With r2SCAN+rVV10, we obtain for WF6 adsorbed on a full inhibitor layer of (dimethylamino)trimethylsilane (bound by SiMe3(NMe2) + H* → SiC3H9* + C2H7N; 2.7 per nm²) on a-Al2O3 with a surface OH coverage of 7.2 per nm² (1.11 nm² cell) (remark: one patch of a glass that a learned potential made; the slab has a lower form) a d(F_ads–H_surf), shortest of 2.13 Å, a precursor W height above the top non-hydrogen atom of the undisturbed layer of -1.5 Å and a net QTAIM (Bader) charge of the adsorbed species of -0.09 e.